Calculated properties

Task: estimate the transition-state theory on optB88-vdW//r2SCAN+rVV10 result for the reaction [C4H10O3P]* + Ru(tmm)(CO)3 → [C4H10O3P]Ru(tmm)(CO)2* + CO (Ru(tmm)(CO)3 = tricarbonyl(trimethylenemethane)ruthenium) at a full inhibitor layer of butylphosphonic acid (bound by BuPO3H2 → PC4H10O3* + ½ H2; 5.6 per nm²) on pristine (100) surface of TiN (1.78 nm² slab cell, gas phase at 10 Pa) (remark: not checked against measurements; from a constrained structure, not a true saddle; with estimated vibrations).
Answer: lg of the reactive collision probability at the surface at 250 °C -91.8

Q: What does r2SCAN + Landauer transport give for C at the [1-10]-tilt Σ3 (112) coherent twin boundary in body-centered cubic Mo (interstitial, 2.74 solute atoms/nm²) (remark: this method missed its lab check on pure metals' clean boundaries; may not be converged)?
A: The segregation-induced change in GB specific resistance is 0.125 fΩ m², the resistance-area product is 0.779 fΩ m², the ⟨R⟩, average electron reflection probability is 48.3 % and the Landauer G/A is 0.6205 ×10¹⁵ S/m².

Task: estimate the DFT (PBEsol) result for polar orthorhombic (Pca21) ZrO2 with La on 12.5% of the cation sites and compensating vacancies on 3.12% of the O sites (stress-free, one quasi-random Zr28La4O62 cell, single domain, axis 1 the long one and 3 along the polarization as counted from fluorite) (remark: not checked against measurements; the polar phase is strongly distorted).
Answer: elastic tensor component C11 289 GPa, elastic tensor component C22 363 GPa, elastic tensor component C33 351 GPa, elastic tensor component C23 132 GPa, elastic tensor component C13 98 GPa and elastic tensor component C12 119 GPa

Task: estimate the scalar-relativistic r2SCAN result for an isolated pair of neutral As and Rb atoms (lowest electronic state found, spin-unrestricted).
Answer: difference between the numbers of majority- and minority-spin electrons at 1.3 Å 0.00, difference between the numbers of majority- and minority-spin electrons at 1.4 Å 0.00, difference between the numbers of majority- and minority-spin electrons at 1.5 Å 0.00, difference between the numbers of majority- and minority-spin electrons at 1.6 Å 0.00, difference between the numbers of majority- and minority-spin electrons at 1.8 Å 0.00 and difference between the numbers of majority- and minority-spin electrons at 2 Å 0.00

Q: What does rev-vdW-DF2 give for the reaction CH2CHCHC* → CHCHCHC* + H* on Rh(211) (remark: this method missed its lab check)?
A: The activation barrier relative to the adsorbed reactant is 0.59 eV.

Q: What does r2SCAN-D4//ωB97X-D3(BJ) give for the gas-phase dissociative electron attachment e⁻ + CHF2CF2CH2F → CH2FCF2⁻ (as loosely held pieces) + CHF2 (parent molecule: 1,1,2,2,3-pentafluoropropane) (remark: not checked against measurements)?
A: The thermodynamic threshold (T = 0 K) is 1.56 eV.

Q: What does hybrid DFT (HSE06) give for an O atom (bonded to 1 Si at 1.57 Å and 1 Hf at 1.94 Å with an angle of 162°; 2.8 Å from the defect's centre; 0.7 Å into the amorphous SiO2 from the interface) at an O vacancy (charge 0; 1.8 Å into the monoclinic HfO2 from the interface) in a stack of m-phase HfO2(001) on an amorphous SiO2 layer (remark: one small model of the interface)?
A: The IAO partial charge on O in the ground state is -0.82 e.

Q: What does LAK on r2SCAN geometries give for an In atom (bonded to 6 O; 3.40 Å from the defect) at an O vacancy holding two H (charge 0; as two H on metals; the missing O was bonded to 1 In, 1 Ga and 2 Zn; nearest metals In at 1.9 Å, Ga at 2.0 Å, Zn at 2.1 Å, Zn at 2.2 Å and Zn at 3.6 Å) in amorphous oxide with a metal composition of In:Ga:Zn = 2:1:1 (remark: such values missed their lab check, which had only other elements; a learned potential made the glass)?
A: The ¹¹⁵In NQCC (C_Q) is -312 MHz.

Q: What does ωB97M-V//r2SCAN+rVV10 give for bis(ethylcyclopentadienyl)ruthenium adsorbed on a full inhibitor layer of butylphosphonic acid (bound by BuPO3H2 + OH* → PC4H10O3* + H2O; 5.4 per nm²) on OH-terminated amorphous Al2O3 (7.2 OH nm⁻²) (1.11 nm² of surface per supercell) (remark: not checked against measurements; one patch of a glass that a learned potential made; the reference layer relaxed to a lower form; the slab has a lower form)?
A: The molecular adsorption energy (negative if bound) is -0.85 eV.

Task: estimate the a collision-limit estimate on ωB97M-V//PBE0-D3(BJ) result for the gas-phase reaction YCp2(CF3) → YCp2 + CF3 (remark: not checked against measurements).
Answer: log10(k∞,max/s⁻¹) at 200 °C -23.3, log10(k∞,max/s⁻¹) at 300 °C -15.9 and log10(k∞,max/s⁻¹) at 400 °C -10.8

Q: What does r2SCAN-D4//ωB97X-D3(BJ) give for the gas-phase dissociative electron attachment e⁻ + Zr(MeCp)Me(OMe) → Zr(MeCp)(OMe) + CH3⁻ (remark: not checked against measurements)?
A: The thermodynamic threshold (T = 0 K) is 2.91 eV.

Q: What does PBE0-D3(BJ)//ωB97X-D3(BJ) give for the gas-phase oxidative addition Ru(acac)2(CO) + SiH4 → RuH(SiH3)(acac)2(CO) (acac: acetylacetonate) (remark: the same calculation in ωB97M-V missed its lab check on transition metals' reaction enthalpies; a species has a lower, rearranged form)?
A: The reaction enthalpy ΔHr (298 K) is -6.9 kJ/mol.

Q: What does transition-state theory on r2SCAN+rVV10 (no better than guessing on published processes) give for the initial uptake of MoCl5 after the inhibitor bis(dimethylamino)dimethylsilane (100 Pa; a layer with a one-molecule gap in each cell wherever it stays) on bare Co(0001) versus amorphous SiO2 with 4.1 OH per nm² (precursor at 10 Pa) (remark: this method missed its lab check on sticking probabilities; first steps on ideal surfaces, not a film's selectivity; one patch of a glass that a learned potential made; the slab has a lower form; this approach missed its lab check on selectivity)?
A: The log10 of the Co(0001)/SiO2 uptake rate ratio at 250 °C is 4.9.

Task: estimate the PBE0-D3(BJ)//ωB97X-D3(BJ) result for gas-phase dissociative attachment (e + LaCl3(OH2) → H2O + LaCl3⁻) (remark: not checked against measurements).
Answer: thermodynamic threshold (T = 0 K) -0.49 eV

Task: estimate the HSE06 (relaxed in HSE06) result for Cl on O's site in amorphous In-Ga-Zn oxide (In:Ga:Zn = 5:1:3) (at an O site originally bonded to Ga at 1.79 Å, Zn at 1.88 Å, In at 2.10 Å) (remark: a learned potential made the glass; not checked against measurements; one site in one model).
Answer: incorporation energy of ½Cl2 into the O vacancy (initial charge 0, final charge +1, Fermi energy at the CBM, negative if exothermic) -1.22 eV and incorporation energy of ½Cl2 into the O vacancy (initial charge +2, final charge +1, Fermi energy at the CBM, negative if exothermic) -0.67 eV

Q: What does r2SCAN on HSE06 geometries give for a vacancy of O next to a vacancy of Sr in tetragonal SrTiO3 (I4/mcm) (charge +1, spin 1/2, on the O site with 4 Sr and 2 Ti at a mean 2.49 Å, about C1 symmetry, nucleus: Sr with 11 O at 2.58 to 2.82 Å, 2.58 Å from the atom with the most spin) (remark: this charge is never the stable one; some of the distortion may be the host's own; the isotropic part lacks core polarization)?
A: The strontium-87 Fermi-contact hyperfine coupling is 5.88 MHz and the b(⁸⁷Sr) (hyperfine convention A∥ = a + 2b) is -0.40 MHz.

Q: What does HSE06 on r2SCAN+rVV10 geometries give for the anatase polymorph of TiO2 with 2 O-site vacancies and substitution of 4 Ti by Al per 8 formula units (most stable of the configurations tested, unstressed, P1 space group) (remark: not checked against measurements; the anatase cell is probably only metastable; the anatase cell is partly reconstructed)?
A: The computed band-gap energy is 4.93 eV.

Q: What does ωB97X-D3(BJ) give for gaseous InOI⁺ (doublet, rearranged, cation of: iodooxoindium)?
A: The Hirshfeld charge on In is 0.73 e, the Hirshfeld charge on O is -0.30 e, the Hirshfeld charge on I is 0.57 e, the Hirshfeld spin population on the In atom is 0.01, the Hirshfeld spin population on the O atom is 0.39 and the Hirshfeld spin population on the I atom is 0.60.

Q: What does CCSD(T)//ωB97X-D3(BJ) give for the gas-phase dissociative ionization e⁻ + Sb(iPr)Cl2 → Sb(iPr)Cl⁺ + Cl + 2 e⁻ (remark: not checked against measurements)?
A: The thermodynamic threshold (T = 0 K) is 11.18 eV.

Q: What does DFT (r2SCAN) give for an O atom (bonded to 3 In and 1 Zn; 3.54 Å from the defect) at interstitial H (charge +1; as a hydroxyl; nearest metals Zn at 2.3 Å, In at 2.6 Å, In at 2.7 Å, In at 2.8 Å and In at 2.8 Å) in amorphous In-Zn-O with In:Zn = 2:1 (remark: such values missed their lab check; a learned potential made the glass)?
A: The ¹⁷O C_Q is -3.45 MHz and the asymmetry ηQ of the quadrupole coupling tensor is 0.34.

Q: What does r2SCAN+rVV10 give for hydrogen atom bound to the bare titanium(0001) surface (adsorbate loading of 0.84 per nm²) (remark: the slab's magnetism is unchecked; the slab's magnetism is probably much exaggerated)?
A: The work function change upon adsorption is 0.02 eV and the size of the Hirshfeld-partitioned spin moment on the adsorbed species is 0.06 μB.

Q: What does DD-PBE0 on HSE06 geometries give for a Cu_{Si} center in 4H-silicon carbide (4H polytype, charge -1, spin 1, on the hexagonal site of Si, about C3v symmetry, nucleus: Cu with 4 C at 2.00 to 2.03 Å, part of the defect and with the most spin) (remark: not checked against measurements; not fully relaxed)?
A: The CQ(⁶³Cu) is 72.7 MHz.

Task: estimate the ωB97M-V/SMD//B3LYP-D4 with 12 explicit outer waters result for the acid dissociation [WO2F(OH)(H2O)2] ⇌ [WO2F(OH)2(H2O)]⁻ + H⁺ in water (remark: this method missed its lab check; the method's mean absolute error on like measurements is 1.6 log units).
Answer: pKa (25 °C) 1.2 and standard Gibbs free energy of reaction at 25 °C 6.9 kJ/mol

Q: What does ωB97M-V//ωB97X-D3(BJ) give for dissociative electron attachment to gas-phase SnH3I yielding SnH3⁻ + I (remark: not checked against measurements)?
A: The thermodynamic threshold (T = 0 K) is 0.83 eV.

Task: estimate the rev-vdW-DF2 result for one W atom filling a monovacancy 4.6 Å beneath the Nb(110) surface (remark: this method missed its lab check on pure metals).
Answer: W-for-Nb substitution energy vs. solid tungsten and niobium -0.12 eV

Task: estimate the DFT (LDA) result for indium-doped wurtzite AlN (16.7% of cation sites) with dopants filling consecutive basal planes in turn (fully relaxed Al40In8N48 supercell) (remark: the same calculation in r2SCAN+rVV10 missed its lab check).
Answer: squared thickness-mode coupling factor k_t² 5.8 %

Task: estimate the transition-state theory on r2SCAN+rVV10 result for the reaction SiH3CH3(g) → SiH2CH3* + H* (dissociative adsorption; SiH2CH3 goes to the Ge rest atom and H to the Ge adatom) at an adatom and the nearest rest atom (bare Ge and bare Ge) on 2×2 adatom structure of clean Ge(111) (slab model with a 1.66 nm² lateral cell) (remark: this method missed its lab check on barriers; a lower path may exist).
Answer: lg(r/s⁻¹) per free surface site, gas → TS, 1 Torr, 300 °C -2.9, lg(r/s⁻¹) per free surface site, gas → TS, 1 Torr, 400 °C -2.2, lg(r/s⁻¹) per free surface site, gas → TS, 1 Torr, 500 °C -1.7, log10 k_ads→TS (k in s⁻¹) at 300 °C 4.9, log10 k_ads→TS (k in s⁻¹) at 400 °C 5.8 and log10 k_ads→TS (k in s⁻¹) at 500 °C 6.4

Task: estimate the LAK + defect scattering theory result for off-center O on Si's site in TiSi2 (Fddd) (with a the shortest axis and c the longest) (remark: not checked against measurements).
Answer: isotropic average of the dilute-limit defect resistivity per at.% 31.2 μΩ cm per at.%

Task: estimate the r2SCAN-D4//ωB97X-D3(BJ) result for the gas-phase dissociative ionization e⁻ + Ti(NMe2)2(OH) → Ti(NMe2)2⁺ + OH + 2 e⁻ (remark: not checked against measurements).
Answer: thermodynamic threshold (T = 0 K) 10.95 eV

Task: estimate the rev-vdW-DF2 result for solid Zr(C14H24N)(C7H7) (C14H24N has SMILES Cc1c(C(C)(C)C)[n-]c(C(C)(C)C)c1C, C7H7 has SMILES C1=CC=C[CH-]C=C1) (molecular crystal, space group P212121, 4 formula units per primitive cell).
Answer: mean r(Zr–N) 2.334 Å, mean r(Zr–C) 2.415 Å, shortest intermolecular H···H distance 2.24 Å, shortest non-bonded C...H distance between molecules 2.82 Å and shortest intermolecular C···C distance 3.50 Å

Task: estimate the RPBE on r2SCAN+rVV10 geometries result for (001)-oriented polar orthorhombic Hf0.5Zr0.5O2 (space group Pca2_1) between short-circuited (110)-oriented tungsten electrodes (8 cation layers thick, ordered alloy under -1% biaxial strain, bcc W strained to match the film, abrupt interfaces, single domain, polarization relative to cubic fluorite) (remark: not checked against measurements).
Answer: through-thickness electric field in the film (positive along P, negative against it) 1.1 MV/cm

Task: estimate the DFT (PBEsol) result for Ti-doped m-ZrO2 (P21/c), 6.25 cat% Ti (-3% biaxial strain relative to the polar phase's (001) plane, lowest-energy orientation for this phase, one Zr30Ti2O64 SQS cell) (remark: not checked against measurements).
Answer: direction-averaged clamped-strain static permittivity 20.4, strain-clamped static relative permittivity normal to the film, longest cell axis out of plane and unique twofold axis in plane 16.9, mean optical dielectric constant 5.48, smallest principal component of the clamped static dielectric tensor 16.6, intermediate principal static dielectric constant at constant strain 21.6 and largest eigenvalue of the static dielectric tensor at fixed strain 23.0